Computed values

We ran r²SCAN on Li substituting for Hg in Cd2HgSe3 (Imm2) (1 in 5) (remark: doubtful) and found that its substitution energy E_sub is -1.03 eV.
When a Ge atom occupying an Al lattice site (GeAl) (site 1 of 6) in TaNb3Al12 (P2/m) (1-in-24 replacement) is calculated with LDA (remark: doubtful: it includes the strain energy of another functional's geometry), the substitution energy E_sub is 0.52 eV.
When an Ir atom occupying a Co lattice site (IrCo) in Hf3Co2Cu3 (P31m) (1-in-6 replacement) is calculated with SevenNet-0 (machine-learned potential), the substitution energy E_sub is -0.81 eV.
We ran PET-OMAD-S (machine-learned potential) on an Ag atom occupying a Sb lattice site (AgSb) in SnSb2Te4 (R-3m) (1-in-8 replacement) (remark: doubtful: it includes the strain energy of another functional's geometry) and found that its substitution energy E_sub is 0.29 eV.
When As substituting for Ge (next to 2 Ge and 2 Sn) in SnGe (P-4m2) (1 in 16) is calculated with BEEF-vdW (remark: doubtful), the substitution energy E_sub is 0.04 eV.
When a Si atom occupying a Ga lattice site (SiGa) in Ca2IrGaO6 (C2/m) (1-in-4 replacement) is calculated with HSE, the substitution energy E_sub is -2.52 eV.
When Ga substituting for Zn (site 1 of 2) in CdZn2Se3 (P3m1) (1 in 8) is calculated with GGA-PBEsol, the substitution energy E_sub is 1.03 eV.
When a Li atom occupying a Nb lattice site (LiNb) in Nb3Se4 (P6_3/m) (1-in-12 replacement) is calculated with r²SCAN (remark: doubtful: it includes the strain energy of another functional's geometry), the substitution energy E_sub is -0.04 eV.
When a Co atom occupying a Cu lattice site (CoCu) in copper monoxide (CuO) (P4_2/mmc) (1-in-16 replacement) is calculated with HSE (remark: doubtful: it includes the strain energy of another functional's geometry), the substitution energy E_sub is -10.71 eV.
When an Ag atom occupying a Pd lattice site (AgPd) in Pd2B (Pnnm) (1-in-16 replacement) is calculated with r²SCAN, the substitution energy E_sub is 1.28 eV.
When Ge substituting for Bi (site 4 of 4) in Bi4STe5 (P1) (1 in 12) is calculated with r2SCAN+D3(BJ) (remark: doubtful), the substitution energy E_sub is 0.85 eV.
We ran r2SCAN+SOC on a Zr atom occupying a Ti lattice site (ZrTi) in TiAl7 (P2/m) (1-in-4 replacement) and found that its substitution energy E_sub is 0.02 eV.